Simulation summary

compound	symmetry	theory	R(450 nm) [%]	R(550 nm) [%]	R(633 nm) [%]	R(650 nm) [%]
Zr2GaTe4	P2/m, No. 10	r2SCAN+rVV10	31	28	35	37
Rh6YbAs4	P-6m2, No. 187	DFT-r2SCAN	52	51	50	50
SnRh5YP2	P4/mmm, No. 123	DFT-r2SCAN	51	66	67	67
Ir2Ca3Ge3	Cmcm, No. 63	DFT-r2SCAN	43	44	47	47
Ag3Au4In	I4/mmm	DFT-r2SCAN	60	77	83	85
InRhNi2B	P4/mmm, No. 123	DFT-r2SCAN	42	51	51	51
In2Pd2Ti3	R-3m, No. 166	DFT-r2SCAN	48	50	53	53
Fe2HfP2	P-3m1, No. 164	DFT-r2SCAN	42	44	49	50
Mo2P3	C2/m, No. 12	DFT-r2SCAN	42	42	45	45
Ni2CoCr	I-4m2, No. 119	DFT-r2SCAN	64	65	64	64
AuAg6Pd	P-6m2, No. 187	DFT-r2SCAN	58	70	75	77
Hf6BAs2	P-62m, No. 189	DFT-r2SCAN	52	56	58	58
SnRhMg	P-62m, No. 189	DFT-r2SCAN	37	51	60	60
Cu15InAl4	P4/mmm	DFT-r2SCAN	52	42	83	88
InNi12Sb3	P4/mmm, No. 123	DFT-r2SCAN	48	60	67	68
Al3PdSc3Si2	P-62m, No. 189	DFT-r2SCAN	50	52	51	50